Calculated properties

hexagonal Cu$_{2}$VN$_{2}$Br [P$\bar{6}$m2]
functional: DFT (r2SCAN)
remark: doubtful: it includes the strain energy of another functional's geometry
E$_{f}$: -0.08 eV per atom

tetragonal ZrV$_{2}$Cu$_{4}$Si$_{6}$ [I4/mmm]
functional: DFT (PBE)
E$_{f}$: -0.34 eV per atom

tetragonal Sr$_{2}$HfZrO$_{6}$ [P4/mmm]
functional: DFT (PBE)
remark: doubtful: it includes the strain energy of another functional's geometry
E$_{f}$: -3.37 eV per atom

trigonal GaSb$_{2}$P$_{2}$As [P3m1]
functional: DFT (PBE)
remark: doubtful: it relaxed to a cell whose proportions differ from the given one's by over 8%
E$_{f}$: 0.09 eV per atom